Simulation summary

At the r2SCAN+D4 level, α-GeS (1 0 3) shows a surface energy γ of 0.28 J/m2.
According to r2SCAN+rVV10, In3SbTe3 (3 1 0) in No. 8 has a surface energy γ of 0.48 J/m2.
According to r2SCAN, the (101) surface of ScAl7P8 in P-4m2 (remark: may be polar) has a surface energy γ of 1.19 J/m2.
At the r2SCAN level, the (10-10) surface of MnN in P63mc shows a surface energy γ of 1.11 J/m2.